According to PBEsol on HSE06 geometries, a Cr atom occupying a B lattice site (CrB) in cubic BN (charge +1, spin 1, about Td symmetry, nucleus: B with 4 N at 1.55 to 1.57 Å, 4.44 Å from the atom with the most spin, mean of 12 alike) has an isotropic ¹¹B hyperfine coupling a of 0.18 MHz, an axial ¹¹B hyperfine coupling b (A∥ = a + 2b) of 0.28 MHz, a quadrupole coupling eQVzz/h of ¹¹B of -0.16 MHz and a net spin on the atom (in its Voronoi cell) of 0.000 electrons.